Simulation summary

At the ωB97M-V//ωB97X-D3(BJ) level, the product complex of the gas-phase abstraction VOCl3 + SiCl3 → VOCl2 + SiCl4 (doublet) (remark: not checked against measurements) shows an enthalpy change from the free reactants at 298 K of -225.8 kJ mol⁻¹.

At the PW6B95-D3(BJ)//ωB97X-D3(BJ) level, the reactant complex of the gas-phase oxidative addition Mo(CH2CHCHCH2)2 + NH3 → MoH(CH2CHCHCH2)2(NH2) (triplet) (remark: not checked against measurements) shows an enthalpy change from the free reactants at 298 K of -74.2 kJ mol⁻¹.

According to r²SCAN-D4//ωB97X-D3(BJ), an intermediate complex in the ligand exchange Ti(CH3)Cl3 + Al(C2H5)3 → Ti(C2H5)Cl3 + Al(C2H5)2(CH3) in the gas phase (singlet, with both the reactant and the product bonds) (remark: not checked against measurements) has an enthalpy change from the free reactants at 298 K of -42.3 kJ mol⁻¹.

According to ωB97M-V//ωB97X-D3(BJ), the reactant complex (RC) for the insertion reaction CuI + SiCl2 → Cu(SiCl2I) in the gas phase (calculated as a singlet) (remark: not checked against measurements) has an enthalpy change from the free reactants at 298 K of -126.2 kJ mol⁻¹.

At the ωB97M-V//ωB97X-D3(BJ) level, the reactant complex of the gas-phase protolysis Hf(N(CH3)2)3Cp + HCOOH → Hf(N(CH3)2)2(HCOO)Cp + HN(CH3)2 (calculated as a singlet) (remark: not checked against measurements) shows an enthalpy change from the free reactants at 298 K of -53.6 kJ mol⁻¹.

At the ωB97M-V//ωB97X-D3(BJ) level, the reactant complex of the gas-phase abstraction WH2Cp2 + Br → WHCp2 + HBr (multiplicity: doublet) (remark: not checked against measurements; strong spin-orbit coupling is left out) shows an enthalpy change from the free reactants at 298 K of -112.0 kJ mol⁻¹.

At the r²SCAN-D4//ωB97X-D3(BJ) level, the reactant complex of the gas-phase ligand exchange Sc(N(CH3)2)3 + Si2H6 → ScH(N(CH3)2)2 + CH3N(CH3)SiH2SiH3 (calculated as a singlet) (remark: not checked against measurements) shows an enthalpy change from the free reactants at 298 K of -40.1 kJ mol⁻¹.

According to ωB97M-V//ωB97X-D3(BJ), the product complex of the gas-phase ligand exchange Ru(acac)3 + BH3 → RuH(acac)2 + BH2OC(CH3)(CHC(CH3)(O)) (doublet; acac: acetylacetonate) (remark: not checked against measurements) has an enthalpy change from the free reactants at 298 K of -117.6 kJ mol⁻¹.

At the PBE0-D3(BJ)//ωB97X-D3(BJ) level, the reactant complex of the gas-phase ligand exchange SnCl2 + SiH3N(CH3)2 → Sn(N(CH3)2)Cl + SiH3Cl (calculated as a singlet) (remark: not checked against measurements) shows an enthalpy change from the free reactants at 298 K of -83.6 kJ mol⁻¹.

According to r²SCAN-D4//ωB97X-D3(BJ), the exit-channel complex of the gas-phase Ga(C2H5)3 + O → Ga(CH3CH)(C2H5)2 + OH abstraction (S = 1) (remark: not checked against measurements) has an enthalpy change from the free reactants at 298 K of -261.9 kJ mol⁻¹.

According to ωB97M-V//ωB97X-D3(BJ), an intermediate in the mechanism of Ir(SiHCl2)Cl2 + HCl formation from IrCl3 + SiH2Cl2 by vapor-phase silylation (triplet, whose only reacting bonds are the old Ir-Cl and the new Ir-Si) (remark: not checked against measurements; strong spin-orbit coupling is left out) has an enthalpy change from the free reactants at 298 K of -91.9 kJ mol⁻¹.

According to ωB97M-V//ωB97X-D3(BJ), the reactant complex of the gas-phase ligand exchange Cu(hfac)(vtms) + BH3 → CuH(vtms) + BH2OC(CF3)(CHC(CF3)(O)) (singlet; hfac: hexafluoroacetylacetonate, vtms: vinyltrimethylsilane, SiC5H12) (remark: not checked against measurements) has an enthalpy change from the free reactants at 298 K of -53.7 kJ mol⁻¹.

According to PBE0-D3(BJ)//ωB97X-D3(BJ), the exit-channel complex of the gas-phase WH3Cl3 + AlH3 → WH4Cl2 + AlH2Cl ligand exchange (calculated as a singlet) (remark: not checked against measurements) has an enthalpy change from the free reactants at 298 K of -230.0 kJ mol⁻¹.

According to ωB97M-V//ωB97X-D3(BJ), the reactant complex of the gas-phase reaction MoOCl4 + Si(OH)3(Si(OH)3) → MoO(Si(OH)3)Cl3 + SiCl(OH)3 (singlet; second reactant: a molecular model of an oxygen vacancy, which is an Si-Si bond; surface modeled: silica) (remark: not checked against measurements) has an enthalpy change from the free reactants at 298 K of -74.6 kJ mol⁻¹.

At the PW6B95-D3(BJ)//ωB97X-D3(BJ) level, the exit-channel complex of the gas-phase Hf(CH3)3F + Al(CH3)3 → Hf(CH3)4 + Al(CH3)2F ligand exchange (calculated as a singlet) (remark: not checked against measurements) shows an enthalpy change from the free reactants at 298 K of -78.2 kJ mol⁻¹.

At the PBE0-D3(BJ)//ωB97X-D3(BJ) level, the reactant complex of the gas-phase oxidative addition CoCl2 + SiH2Cl2 → Co(SiH2Cl)Cl3 (quartet) (remark: not checked against measurements) shows an enthalpy change from the free reactants at 298 K of -40.7 kJ mol⁻¹.